## bare Ta(110) surface, ordered monolayer of the carboxylic acid C19H38O2 (R-COOH → RCOO* + ½ H2, R = octadecyl), areal density 5.21 nm⁻², 2-molecule supercell
rev-vdW-DF2 results
remark: this kind of calculation missed its lab check; a carboxylate has bent over, and binds through its carbon too
SAM thickness (uncoated surface's top atom to molecules' top atom, H atoms excluded): 22.4 angstrom

## bare wurtzite ZnO(10-10), ordered monolayer of the thiol C10H5F17S (R-SH → RS* + H*, R = 1H,1H,2H,2H-perfluorodecyl, H* on a surface anion), areal density 2.39 nm⁻², 2-molecule supercell
rev-vdW-DF2 results
remark: this kind of calculation missed its lab check
SAM thickness (uncoated surface's top atom to molecules' top atom, H atoms excluded): 10.2 angstrom